Computed values

MgAlInS2Te2 in C2 (on the lattice of CdAlInS2Te2) was studied in DFT (r2SCAN), where its electron band mass equals 0.27 m_0. BeCN2 in I-42d (ε_biax = +1.5% in the (001) plane) was studied in hybrid DFT (HSE06), where its electron band mass equals 0.85 m_0. Within r2SCAN+D3(BJ), CO2 in P42/mnm is found to have an electron band mass of 0.70 m_0. Mg2HgS2Te in Cm was studied in TASK, where its electron band mass equals 0.33 m_0. Within GAM, selenium dioxide in Pmc21 (ε_biax = +2% in the (010) plane) is found to have an electron band mass of 1.27 m_0. Within PBEsol+SOC, SrPtCl6 in R-3m (remark: doubtful) is found to have an electron band mass of 0.46 m_0. Ge3Bi2Te6 in R-3m was studied in vdW-DF3-opt2, where its electron band mass equals 0.10 m_0. Within WC, SbNO in Cc is found to have an electron band mass of 0.52 m_0. ordered Cd0.25Hg0.25Zn0.5Te in Pm (ε_biax = -2.4% in the (001) plane) was studied in DFT (PBEsol), where its electron band mass equals 0.05 m_0. Within DFT (PBEsol), In3VO7 in R3m is found to have an electron band mass of 0.65 m_0. NaNbO3 in P4mm (+3.6% shear strain between [001] and [110]) was studied in GLLB-SC, where its electron band mass equals 0.61 m_0. ordered PbZr0.5Ti0.5O3 in Pmm2 was studied in DFT (PBEsol) (remark: doubtful), where its electron band mass equals 1.03 m_0.